| crystal | space group | case | theory | result |
|---|---|---|---|---|
| cubic perovskite barium ruthenate | Pm-3m | +1.5% shear deformation between [110] and [001] | DFT-PBEsol | avg. NN distance rNN 2.152 Å; shortest Ru–X distance (X in the first shell) 1.990 Å; distance from Ru to its farthest first-shell neighbor 1.990 Å |
| cubic strontium magnesium rhenium sulfide Sr2MgReS6 | Fm-3m | initially I4/mmm | DFT-PBE | mass per unit volume 4.299 g/cm3; avg. NN distance rNN 2.574 Å; a-axis length 9.630 Å; shortest interatomic distance involving Re 2.352 Å |